Computed values

Task: estimate the the study of doping limits (r²SCAN+rVV10, against HSE06's band edges) result for K2Te3 (space group Cmc21, No. 36).
Answer: p-type doping limit above the valence-band top -0.04 eV

Task: estimate the the study of doping limits (r²SCAN, against HSE06's band edges) result for AlCdCuTe3 (space group Cc, No. 9).
Answer: p-type doping limit above the valence-band top -0.04 eV and n-type doping limit below the conduction-band bottom 0.73 eV

Q: What does the study of doping limits (r²SCAN, against HSE06's band edges) give for BaCdAl4O8 (space group P-31m)?
A: The p-type doping limit above the valence-band top is 1.13 eV and the n-type doping limit below the conduction-band bottom is 1.23 eV.

Q: What does the study of doping limits (r²SCAN, against HSE06's band edges) give for Be2CuGaTe4 (space group I-4, No. 82)?
A: The p-type doping limit above the valence-band top is 0.05 eV, the n-type doping limit below the conduction-band bottom is 0.64 eV and the higher doping limit is 0.64 eV.

Task: estimate the the study of doping limits (r²SCAN+rVV10, against HSE06's band edges) result for BiGeSe3 (space group P-31m, No. 162).
Answer: p-type doping limit above the valence-band top -0.28 eV

Q: What does the study of doping limits (r²SCAN, against HSE06's band edges) give for Ba2Cu2O3 (space group C2/m, No. 12)?
A: The p-type doping limit above the valence-band top is 0.56 eV.

Task: estimate the the study of doping limits (r²SCAN, against HSE06's band edges) result for CuO3Ta (space group R-3c, No. 167).
Answer: p-type doping limit above the valence-band top 0.44 eV and n-type doping limit below the conduction-band bottom 1.729 eV

Q: What does the study of doping limits (r²SCAN+rVV10, against HSE06's band edges) give for Ga2SSe (space group Pnma, No. 62)?
A: The p-type doping limit above the valence-band top is -0.40 eV.

Q: What does the study of doping limits (r²SCAN, against HSE06's band edges) give for Sr2PbO4 (space group Pbam)?
A: The p-type doping limit above the valence-band top is 0.98 eV and the n-type doping limit below the conduction-band bottom is -0.33 eV.

Q: What does the study of doping limits (r²SCAN, against HSE06's band edges) give for BiKO8W2 (space group C2/c, No. 15)?
A: The p-type doping limit above the valence-band top is 1.07 eV.

Task: estimate the the study of doping limits (r²SCAN, against HSE06's band edges) result for Ag3S4Sb (space group I-42m, No. 121).
Answer: p-type doping limit above the valence-band top 0.11 eV

Task: estimate the the study of doping limits (r²SCAN+rVV10, against HSE06's band edges) result for chalcopyrite AgGaS2 (space group I-42d).
Answer: p-type doping limit above the valence-band top -0.14 eV, n-type doping limit below the conduction-band bottom 0.72 eV and higher doping limit 0.72 eV

Q: What does the study of doping limits (r²SCAN, against HSE06's band edges) give for ScGeO3 (space group P-31m)?
A: The p-type doping limit above the valence-band top is 1.67 eV and the n-type doping limit below the conduction-band bottom is 0.78 eV.

Task: estimate the the study of doping limits (r²SCAN+rVV10, against HSE06's band edges) result for B2Li2Se5 (space group Cmcm, No. 63).
Answer: p-type doping limit above the valence-band top 0.12 eV

Q: What does the study of doping limits (r²SCAN+rVV10, against HSE06's band edges) give for CaLa2Se4 (space group I-42d, No. 122)?
A: The p-type doping limit above the valence-band top is 1.28 eV and the n-type doping limit below the conduction-band bottom is -0.07 eV.

Q: What does the study of doping limits (r²SCAN, against HSE06's band edges) give for LiNbO3-type O3TiZn?
A: The p-type doping limit above the valence-band top is 2.04 eV and the n-type doping limit below the conduction-band bottom is 0.91 eV.

Task: estimate the the study of doping limits (r²SCAN, against HSE06's band edges) result for OSSrZn (space group P63mc, No. 186).
Answer: p-type doping limit above the valence-band top 0.93 eV

Task: estimate the the study of doping limits (r²SCAN+rVV10, against HSE06's band edges) result for C5H3NI2 (space group Fmm2).
Answer: p-type doping limit above the valence-band top 1.18 eV

Task: estimate the the study of doping limits (r²SCAN+rVV10, against HSE06's band edges) result for chalcopyrite As2CdGe.
Answer: p-type doping limit above the valence-band top -0.31 eV and n-type doping limit below the conduction-band bottom -0.50 eV

Task: estimate the the study of doping limits (r²SCAN, against HSE06's band edges) result for BiO4Sc (space group I41md, No. 109).
Answer: p-type doping limit above the valence-band top 1.32 eV and n-type doping limit below the conduction-band bottom -0.72 eV

Q: What does the study of doping limits (r²SCAN, against HSE06's band edges) give for O4Y2Zn (space group C2/m, No. 12)?
A: The p-type doping limit above the valence-band top is 1.03 eV and the n-type doping limit below the conduction-band bottom is 1.33 eV.

Q: What does the study of doping limits (r²SCAN+rVV10, against HSE06's band edges) give for BrScSe (space group Pmmn, No. 59)?
A: The p-type doping limit above the valence-band top is 0.29 eV and the n-type doping limit below the conduction-band bottom is -0.34 eV.

Q: What does the study of doping limits (r²SCAN, against HSE06's band edges) give for GeSc2Te4 (space group C2/m, No. 12)?
A: The p-type doping limit above the valence-band top is 0.61 eV and the n-type doping limit below the conduction-band bottom is 1.03 eV.

Q: What does the study of doping limits (r²SCAN+rVV10, against HSE06's band edges) give for alpha-GaGeTe?
A: The p-type doping limit above the valence-band top is -0.92 eV and the n-type doping limit below the conduction-band bottom is 0.03 eV.

Q: What does the study of doping limits (r²SCAN, against HSE06's band edges) give for monazite HoO4P?
A: The p-type doping limit above the valence-band top is 1.35 eV and the n-type doping limit below the conduction-band bottom is 2.22 eV.

Task: estimate the the study of doping limits (r²SCAN+rVV10, against HSE06's band edges) result for Ag2HgSe2SnTe2 (space group C2, No. 5).
Answer: p-type doping limit above the valence-band top 0.20 eV and n-type doping limit below the conduction-band bottom -0.029 eV

Q: What does the study of doping limits (r²SCAN+rVV10, against HSE06's band edges) give for HgMg2Se3 (space group Cmc21, No. 36)?
A: The p-type doping limit above the valence-band top is 0.30 eV and the n-type doping limit below the conduction-band bottom is 0.02 eV.

Q: What does the study of doping limits (r²SCAN, against HSE06's band edges) give for orthorhombic O5TiY2 (space group Pnma, No. 62)?
A: The p-type doping limit above the valence-band top is 1.39 eV.

Q: What does the study of doping limits (r²SCAN, against HSE06's band edges) give for ZnAlAsSe (space group R3m)?
A: The p-type doping limit above the valence-band top is 0.37 eV.

Q: What does the study of doping limits (r²SCAN, against HSE06's band edges) give for Bi3O7Sb (space group P-1, No. 2)?
A: The p-type doping limit above the valence-band top is 0.93 eV.

Q: What does the study of doping limits (r²SCAN+rVV10, against HSE06's band edges) give for AgInTe3Zn (space group C222, No. 21)?
A: The p-type doping limit above the valence-band top is 0.18 eV and the n-type doping limit below the conduction-band bottom is 0.27 eV.

Task: estimate the the study of doping limits (r²SCAN, against HSE06's band edges) result for brownmillerite Ba2In2O5.
Answer: p-type doping limit above the valence-band top 0.23 eV and n-type doping limit below the conduction-band bottom -0.32 eV